Calculated properties

Crystal, Space group, expt., Theory, Remark, Enthalpy of formation [eV atom⁻¹]
Ag5 Sr1, #216, -, PBEsol+D3, -, -0.17
BaZrO3 (barium zirconate), #167, BaZrO3 (Pm-3m): formation enthalpy = -1779.5 kJ/mol (298 K), LAK, doubtful: it includes the strain energy of another functional's geometry, -3.66
Ba2SrMg2Sb4, C2/m, -, r²SCAN+rVV10, -, -1.07
ordered PbHg0.5Zn0.5S2, #156, -, PBEsol, -, -0.38